{"formula": "Ga₂₅CsGe₂₃Te₂₄", "sg": "R3", "xc": "r²SCAN+rVV10", "shear modulus [GPa]": 10, "Young's modulus [GPa]": 24}
{"formula": "PbGe2O6", "sg": "P-31m", "xc": "r²SCAN", "shear modulus [GPa]": 98, "Young's modulus [GPa]": 251}